We ran rSCAN on wurtzite AlP (space group P63mc) and found that its energy relative to the zinc blende structure is 5.39 meV/atom.

We ran SCAN on MoNb (space group Cmmm, no. 65) (+3% isotropic strain within the (100) plane) and found that its density of states within about 0.2 eV of the Fermi level is 0.668 states/eV per atom, its mean Fermi velocity is 7.109 10⁵ m/s, its energy relative to the unstrained cell is 36.13 meV/atom and its mean in-plane stress, positive in tension is 11.21 GPa.